First-principles data

* substrate-free film of 6 cation layers cut parallel to (101̄0) from a wurtzite-type ZnO crystal (P63mc), (2×1) surface cell of 34 Å², 5 H₂O adsorbed per side: r2SCAN+rVV10 (remark: not checked against measurements) surface stress along the cell's 6.46 Å edge (positive if tensile) -3.06 N/m, surface stress perpendicular to the cell's 6.46 Å edge (positive if tensile) -4.09 N/m, magnitude of the shear surface stress along the cell's 6.46 Å edge 0.04 N/m